Calculations on Co3CuAl4 (P4/mmm) with SevenNet-0 (machine-learned potential) yield a bulk modulus of 152 GPa.

Calculations on CaNbSbO6 (Cm) with DFT (r2SCAN) yield an average ε_∞ of 3.761 and an isotropically averaged refractive index n(λ → ∞) of 1.939.

With LAK, we obtain for AgHg2InTeSe3 (Cm) (remark: doubtful: it includes the strain energy of another functional's geometry) a ΔE_mix vs. I-42m AgHg2InSe4 and I-42m AgHg2InTe4 of 5.808 meV per atom.

Calculations on ordered InAs0.8Sb0.2 (I-4m2) with GFN1-xTB (tight binding) yield a softest optical mode frequency at q = 0 (negative if unstable) of -27.34 cm-1.

With OFR2, we obtain for Hf2Sn (I4/mcm) a density of electronic states g(E) within roughly 0.2 eV on either side of the Fermi level of 0.354 states/eV per atom.

With DFT-PBEsol, we obtain for B2NP (R3m) (+3% biaxial strain in the (10-10) plane) a cell volume per atom of 9.1 Å³ per atom.

With PET-OMat-S (machine-learned potential), we obtain for Pt5In (P-62m) (+1.6% biaxial strain parallel to (0001)) a softest optical mode frequency at q = 0 (negative if unstable) of 64.92 cm-1.

With hybrid DFT (HSE06), we obtain for CsHSe3 (P21) a theoretical minimum vertical band gap of 2.301 eV, a hole effective mass (harmonic mean over directions) of 2.272 m0, a modulus of rigidity (Hill average) of 3.72 GPa, a polycrystalline Young's modulus (Hill) of 9.21 GPa, a ν (Hill average) of 0.237 and a polycrystalline longitudinal sound velocity of 1.725 km s⁻¹.

Calculations on Sn3MgO4 (Amm2) ([010]–[100] shear strain: +4.5%) with r²SCAN+rVV10 (remark: without LO-TO splitting) yield a highest phonon wavenumber at q = 0 (without LO–TO splitting) of 593 cm-1.

Calculations on PdNi2AgIn2 (Cmmm) with HSE03 yield a cell volume per atom of 18.0 Å³ per atom.

Calculations on Nb6RuSn (Pm-3) with DFT (LDA) yield a density of electronic states g(E) within roughly 0.2 eV on either side of the Fermi level of 0.880 states/eV per atom.

With HSEsol+SOC, we obtain for ordered Y2Hf0.5Zr0.5N3 (C2/m) (-3.6% biaxial strain parallel to (001)) a cell volume per atom of 12.4 Å³ per atom.

With WC, we obtain for NiSn (P63/mmc) (under uniaxial strain of +0.75% in the [0001] direction) a softest optical mode frequency at q = 0 (negative if unstable) of 144.3 cm-1.

Calculations on Ta2S5 (Cmmm) with SCAN+rVV10 yield a density of electronic states g(E) within roughly 0.2 eV on either side of the Fermi level of 0.497 states/eV per atom.

Calculations on ordered Cd0.25Mg0.75Se0.5S0.25Te0.25 (Cm) with DFT (r2SCAN) yield an average distance from the Mg site to its 4 nearest neighbors of 2.602 angstrom.

With BEEF-vdW, we obtain for LiBeAs (P63mc) a ΔE_f of -0.43 eV per atom.